Computed values

When a Ga atom (with a share of the trapped electrons; neighbours O at 1.92, 1.94 and 1.97 Å; nearest metal Ga at 2.48 Å; 1.56 Å from the defect) at an O vacancy with one H 2.9 Å away (charge -1; as H on metal; the missing O was bonded to 3 Ga; the metals nearest to the vacant site are Ga at 1.6 Å, Ga at 1.6 Å, Ga at 2.1 Å, Ga at 3.4 Å and Ga at 3.4 Å) in amorphous oxide of Ga and Zn in the atomic ratio 5:1 is calculated with r2SCAN (remark: such values missed their lab check; a learned potential made the glass; metals trap two of the electrons), the nuclear quadrupole coupling constant C_Q of ⁷¹Ga is 28.8 MHz and the electric field gradient asymmetry parameter is 0.72.
We ran HSE06 on r²SCAN geometries on a Ga atom (bonded to 5 O; 3.11 Å from the defect) at an O vacancy (charge +2; the missing O was bonded to 1 In and 2 Ga; nearest metals Ga at 2.4 Å, Ga at 2.6 Å, In at 2.6 Å, In at 3.0 Å and Ga at 3.1 Å) in amorphous oxide of In and Ga in the atomic ratio 1:5 (remark: such values missed their lab check; a learned potential made the glass; includes a lasting rearrangement of the glass) and found that its nuclear quadrupole coupling constant C_Q of ⁷¹Ga is -13.2 MHz.
When a Ga atom (bonded to 4 O at 1.81 to 1.94 Å) in amorphous Ga-Zn oxide (Ga:Zn = 2:1) (defect-free, quenched sample 4) is calculated with r²SCAN with semicore states (remark: such values missed their lab check; a learned potential made the glass), the nuclear quadrupole coupling constant C_Q of ⁷¹Ga is 25.3 MHz.
We ran LAK on r²SCAN geometries on a Ga atom (bonded to 4 O at 1.78 to 1.89 Å) in amorphous In-Ga oxide (In:Ga = 1:2) (defect-free, quenched sample 8) (remark: such values missed their lab check; a learned potential made the glass) and found that its nuclear quadrupole coupling constant C_Q of ⁷¹Ga is -17.0 MHz.